DFT results

[HSE06 hybrid DFT] Ti4InGeN2 (space group #187), O-for-N substitution, 1-in-8 replacement (remark: doubtful: it includes the strain energy of another functional's geometry): substitution energy = -0.66 eV
[rVV10] tantalum(IV) sulfide (space group #166), Nb-for-Ta substitution, 1-in-8 replacement: density of states within about 0.4 eV of the Fermi level = 0.487 states/eV per atom